Calculations on tetragonal Pd5Ti3 in No. 123 (r2SCAN structure) with PBEsol (remark: the lattice has imaginary phonons at 295 K in one or more functionals) yield a (ρ₀λ)_a, constant mean free path of 11.0 ×10⁻¹⁶ Ω m², a (ρ₀λ)_c, constant mean free path of 28.3 ×10⁻¹⁶ Ω m² and a resistivity times electron mean free path (same λ for all states, from the directional mean of the conductivity) of 13.9 ×10⁻¹⁶ Ω m². Calculations on Cu/W(110), single adatom at a close-packed step with transition-state theory on RPBE with r2SCAN+rVV10's prefactor (remark: the same calculation in r2SCAN+rVV10 missed its lab check on barriers) yield a step-edge diffusion hop rate per path along the lower side of the step at 25 °C of 1.5e+07 s⁻¹, a step-edge diffusion hop rate per path along the lower side of the step at 100 °C of 1.7e+08 s⁻¹, a step-edge diffusion hop rate per path along the lower side of the step at 250 °C of 2.8e+09 s⁻¹ and a step-edge diffusion hop rate per path along the lower side of the step at 400 °C of 1.3e+10 s⁻¹. With ωB97X-D3(BJ), we obtain for gaseous ZnMeI⁺ (doublet, cation of: iodo(methyl)zinc) an energy of zero-point vibrations of 0.990 eV, a lowest harmonic vibrational frequency of 76 cm^-1 and a highest harmonic vibrational frequency of 3192 cm^-1. Calculations on the reaction Zn(C2H5)2(g) → ZnC2H5* + C2H5* (dissociative adsorption; ZnC2H5 goes to the N atom and C2H5 to the Ga atom) at two bonded surface atoms (bare Ga and bare N) on clean GaN(10-10) surface (1.32 nm² cell) with r2SCAN+rVV10 (remark: this method missed its lab check on barriers; no saddle was found) yield a ΔE‡ (from the start of the path) of 0.00 eV. Calculations on an In atom (bonded to 5 O; 3.22 Å from the defect) at an O vacancy holding one H (charge -1; as H on metal; the missing O was bonded to 1 Ga and 3 Zn; nearest metals Zn at 2.0 Å, Ga at 2.2 Å, Zn at 2.5 Å, Zn at 2.5 Å and Zn at 2.7 Å) in a-InGaZnO4 at a low density of 5.53 g/cm³ with LAK on r2SCAN geometries (remark: such values missed their lab check, which had only other elements; a learned potential made the glass; it may ionize in a larger cell; metals trap two of the electrons, and in HSE06 such forms are almost never as stable as charge +1) yield a QCC C_Q for In-115 of -214 MHz. Calculations on NH2N* dissociation to NHN* + H* at the (211) surface of iridium with rev-vdW-DF2 (remark: this method missed its lab check) yield a forward activation barrier from the adsorbed reactant of 0.80 eV. Calculations on the band of the bend of GeH bonded to three Ge (4 modes per cell) at the reacting site after the step Ge-H* + MoO2Cl2 → Ge-MoO2Cl* + HCl on H-passivated Ge(100)-2×1 surface made up of H–Ge–Ge–H dimers (1.3 nm² cell) with rev-vdW-DF2 (remark: not checked against measurements; the product may have lower forms) yield an IR intensity per cell from the dynamic dipole normal to the surface of 0.9 km/mol. Calculations on hydrolytic Si–O cleavage facilitated by aqueous H2PO4⁻ in a Si(OSiH3)F2-OSiH3 cluster representing SiO2 (3 further explicit waters, etchant at 1 mol/L, associative path) with r2SCAN-D4/SMD//B3LYP-D4 (remark: this method missed its lab check) yield a ΔGPC relative to isolated reactants (T = 25 °C) of 17.7 kJ/mol. With PBE0-D3(BJ)//ωB97X-D3(BJ), we obtain for the gas-phase dissociative ionization e⁻ + SiMe2F(NHSiMe3) → SiMeF(NHSiMe3)⁺ + CH3 + 2 e⁻ (remark: not checked against measurements) an Eth (thermochemical, 0 K) of 9.96 eV. With B2GP-PLYP-D3(BJ)//ωB97X-D3(BJ), we obtain for the electron-impact fragmentation of Sb(CF3)Cl2 gas into the cation Sb(CF3)Cl⁺ and the atomic anion Cl⁻ (remark: not checked against measurements) an Eth (thermochemical, 0 K) of 8.51 eV. With r2SCAN+rVV10, we obtain for one triplet O2 molecule in amorphous organosilica (SiCOH) with a quarter of its siloxane linkages replaced by Si-CH2-Si (represented by Si32C16O48H32) (at one cell's lowest site, centred 2.33 Å from the nearest atom of the undisturbed glass, closest contact O to H 2.52 Å, at rest) (remark: the glass is a bond-switching model; the search can miss sites where the gas takes an electron or reacts) a sum of the net Bader charges of the molecule's atoms of -0.03 e, a molecular spin moment ratio μ_mol/μ_free of 0.99, a molecular bond length of 1.224 Å, a maximum atomic displacement of the glass of 0.21 Å and a strain energy of the glass network of 0.02 eV. With one-shot HSE06 on r2SCAN+rVV10 orbitals and geometries, we obtain for a substrate-free Hf0.5Zr0.5O2 film 5 cation layers thick, cut parallel to the (-111) plane of the monoclinic P21/c crystal (Hf and Zr in alternate planes, in-plane lattice relaxed, with areas as cut, bare) (remark: not checked against measurements) a surface energy γ (mean of both faces) of 1.05 J/m² and a total energy relative to the bulk m-phase (P21/c) of 289.6 meV per cation. With DD-r2SCAN, we obtain for interstitial Ag in 4H-SiC in P63mc (net spin 0 μB at charge +1 and 1 μB at charge 0) (remark: one charge is never the lowest (negative U)) a total mass-weighted distortion ΔQ (+1/0) of 8.41 amu^½ Å and a maximum ionic displacement between the +1 and 0 charge states of 0.77 Å. With HSE06-D3(BJ)//r2SCAN+rVV10 with a ωB97M-V cluster correction, we obtain for the etch step (*O)3SiCl + Cl2(g) → (*O)2SiCl2 + *OCl (Cl2 breaking the Si-O back bond) on amorphous SiO2 with 4.1 OH per nm² (at the Si that starts bonded to O at 1.61, O at 1.63, O at 1.64 and Cl at 2.01 Å, whose 1.64 Å bond breaks, 1.45 nm² cell) (remark: not checked against measurements; one patch of a glass that a learned potential made; one site of one small amorphous model; the surface is metastable, as it has a lower form) an energy change on adsorption of the intact reactant (negative if bound) of -0.48 eV and a product energy relative to the separated reactants of 0.36 eV. With r2SCAN+rVV10, we obtain for a periodic (001) heterostructure of rutile-structured TiO2 and ZrO2 (3 and 3 cation planes in turn, stress-free, space group Amm2, the ideal rutile cell's axes a ≤ b) (remark: not checked against measurements; the cell is polar, so this may be a frozen ferroelectric's response; undoped rutile TiO2 comes out much too soft) an ionic polarization calculated from formal charges of 7.3 μC/cm2. Calculations on orthorhombic ZrO2 (space group Pbca, antipolar) (clamped to the polar phase's (111) plane at +2% biaxial strain, in its own lowest orientation) with r2SCAN+rVV10 (remark: not checked against measurements) yield a ΔE relative to the polar Pca2_1 film of -2.2 meV per formula unit. With ωB97X-D3(BJ), we obtain for gaseous GaMe(SMe)⁻ (singlet, anion of: (methanethiolato)(methyl)gallium) an energy of zero-point vibrations of 1.983 eV. Calculations on a S_O center in monoclinic HfO2 (on the O site with 3 Hf neighbours at a mean 2.08 Å, net spin 1 μB at charge +3 and 0 μB at charge +2) with r²SCAN (remark: it has rearranged away from the named sites; one charge is never the lowest (negative U)) yield a total mass-weighted distortion ΔQ (+3/+2) of 5.43 amu^½ Å and a maximum ionic displacement between the +3 and +2 charge states of 0.45 Å. With rev-vdW-DF2, we obtain for adsorbed Ti(HF)NF2 on N/Ti-terminated TiN(100) (remark: a bond is so stretched that an adsorbate may be little more than its pieces; some starts fell apart, so it may be short-lived) a d(Ti_ads–N_surf), shortest of 1.96 Å, a minimum Ti-Ti bond length between adsorbate and surface of 2.74 Å, a d(F_ads–Ti_surf), shortest of 2.15 Å, a d(N_ads–Ti_surf), shortest of 1.89 Å, a d(F–H) in the adsorbate of 1.00 Å and a longest Ti–F bond in the adsorbed species of 2.03 Å. Calculations on P on Se's site in 2H-MoSe2 in P63/mmc (in the growth that favours it most, with chemical potentials relative to the elements of -0.28 eV for P and -0.55 eV for Se) with r2SCAN+rVV10 with HSE06 band edges (remark: not checked against measurements) yield a formation energy at the VBM for charge state 0 of 1.33 eV, a formation energy at the VBM for charge state -1 of 1.42 eV and a defect formation enthalpy with the Fermi energy at midgap of 0.73 eV. Calculations on In on B's site in cubic BAs in F-43m (neutral) with r2SCAN + T-matrix and Boltzmann transport (remark: this method missed its lab check) yield a lattice heat conductivity for 1 × 10¹⁷ defects per cubic centimetre at room temperature of 1420 W/(m K), a κph (T = 300 K, n_def = 1 × 10¹⁸ cm⁻³) of 1180 W/(m K), a lattice thermal conductivity at room temperature for a defect concentration of 1 × 10¹⁹ cm⁻³ of 518 W/(m K), a κph (T = 300 K, N_def = 1 × 10²⁰ cm⁻³) of 132 W/(m K) and a phonon heat conductivity for 1 × 10²¹ defects per cubic centimeter at room temperature of 40.6 W/(m K). With HSE06, we obtain for an O vacancy occupied by two H in amorphous In2O3 (mean over sites, Fermi level at the conduction band minimum, against ½O2 and ½H2) (remark: a learned potential made the glass; not checked against measurements) a ΔEf (charge +2) of 1.46 eV and a ΔEf (charge 0) of 3.87 eV. Calculations on an Al_C center in diamond (C) (charge +1, spin 1, about C3v symmetry, nucleus: C with 3 C at 1.51 Å and 1 Al at 1.76 Å, 2.93 Å from the atom with the most spin) with r2SCAN on HSE06 geometries (remark: probably depends on the cell's size) yield a Voronoi spin population of the atom of 0.007 electrons. With r2SCAN+rVV10, we obtain for a free-standing (01-11) film of 3 cation layers cut from hexagonal (P-3m1) La2O3 (indexed on a 3.9 × 3.9 × 6.1 Å cell, bare) (remark: this method missed its lab check) an expansion (+) or contraction (−) of the 1–2 cation layer spacing relative to bulk (numbering starts at the outermost layer, both faces averaged) of -1.1 %.